{"compound": "triclinic Ag₅Au₄Sn", "space_group": "P1̄", "method": "r2SCAN", "remark": "with spin-orbit coupling", "E_hull (compound itself excluded from the hull) [meV/atom]": 33}
{"compound": "monoclinic AgPtO₂", "space_group": "P2/m", "method": "HSE06", "remark": "with spin-orbit coupling", "E_hull (compound itself excluded from the hull) [meV/atom]": 38}
{"compound": "tetragonal W₂B", "space_group": "I4/m", "method": "r2SCAN", "E_hull (compound itself excluded from the hull) [meV/atom]": -14, "total DOS at the Fermi energy [per eV per atom]": 0.52}
{"compound": "orthorhombic CuMg₁₄ZnO₁₆", "space_group": "Cmmm", "method": "r2SCAN+U", "E_hull (compound itself excluded from the hull) [meV/atom]": 14}
{"compound": "rhombohedral GaAlAsP", "space_group": "R3m", "method": "r2SCAN", "E_hull (compound itself excluded from the hull) [meV/atom]": 16, "atomization energy per atom [eV atom⁻¹]": 3.76}
{"compound": "monoclinic Bi₅Fe₂O₁₂", "space_group": "C2/m", "method": "r2SCAN+U", "E_hull (compound itself excluded from the hull) [meV/atom]": 55}
{"compound": "orthorhombic YCuSi₂", "space_group": "Cmcm", "method": "r2SCAN", "E_hull (compound itself excluded from the hull) [meV/atom]": 53, "atomization energy per atom [eV atom⁻¹]": 4.95, "total DOS at the Fermi energy [per eV per atom]": 0.17}
{"compound": "orthorhombic CaMoO₃", "method": "r2SCAN+U+rVV10", "E_hull (compound itself excluded from the hull) [meV/atom]": -22}
{"compound": "hexagonal CaScTl", "space_group": "P6₃/mmc", "method": "r2SCAN", "remark": "with spin-orbit coupling", "E_hull (compound itself excluded from the hull) [meV/atom]": 54}
{"compound": "orthorhombic Cs₂IrOCl₅", "space_group": "Cmcm", "method": "r2SCAN", "remark": "with spin-orbit coupling", "E_hull (compound itself excluded from the hull) [meV/atom]": 51}
{"compound": "orthorhombic Pd₆SnBi₂", "space_group": "Pnma", "method": "r2SCAN+rVV10", "remark": "with spin-orbit coupling", "E_hull (compound itself excluded from the hull) [meV/atom]": 75}
{"compound": "cubic Pb₂ZrTiO₆", "space_group": "Fm3̄m", "method": "r2SCAN", "remark": "with spin-orbit coupling", "E_hull (compound itself excluded from the hull) [meV/atom]": 69}
{"compound": "tetragonal Hf₃Se₂", "space_group": "I4/mmm", "method": "r2SCAN+D4", "remark": "with spin-orbit coupling", "E_hull (compound itself excluded from the hull) [meV/atom]": 31}
{"compound": "orthorhombic SiS", "space_group": "Pnma", "method": "r2SCAN+D4", "E_hull (compound itself excluded from the hull) [meV/atom]": 438}
{"compound": "rhombohedral LuBiS₃", "space_group": "R3c", "method": "r2SCAN", "remark": "with spin-orbit coupling", "E_hull (compound itself excluded from the hull) [meV/atom]": 37}
{"compound": "orthorhombic Pt₂GaSb", "space_group": "Pmn2₁", "method": "r2SCAN+rVV10", "remark": "with spin-orbit coupling", "E_hull (compound itself excluded from the hull) [meV/atom]": 59}
{"compound": "CrAs", "space_group": "P63/mmc", "method": "r2SCAN", "E_hull (compound itself excluded from the hull) [meV/atom]": -106}
{"compound": "monoclinic Y₂FeCrO₆", "space_group": "P2₁/c", "method": "r2SCAN+U", "E_hull (compound itself excluded from the hull) [meV/atom]": 3}
{"compound": "rhombohedral Hg₂NiTeO₆", "space_group": "R3̄", "method": "r2SCAN+U", "remark": "with spin-orbit coupling", "E_hull (compound itself excluded from the hull) [meV/atom]": 43}
{"compound": "orthorhombic ZrTi₂Ni", "space_group": "Cmcm", "method": "r2SCAN", "E_hull (compound itself excluded from the hull) [meV/atom]": 44, "atomization energy per atom [eV atom⁻¹]": 5.12, "total DOS at the Fermi energy [per eV per atom]": 1.18}
{"compound": "orthorhombic MgIrO₄", "space_group": "Cmmm", "method": "r2SCAN", "remark": "with spin-orbit coupling", "E_hull (compound itself excluded from the hull) [meV/atom]": 43}
{"compound": "cubic Pd₃PtIn₄", "space_group": "Im3̄m", "method": "r2SCAN", "remark": "with spin-orbit coupling", "E_hull (compound itself excluded from the hull) [meV/atom]": 53}
{"compound": "monoclinic Cu₂HgSnTeS₃", "space_group": "Cm", "method": "HSE06", "remark": "with spin-orbit coupling", "E_hull (compound itself excluded from the hull) [meV/atom]": 52}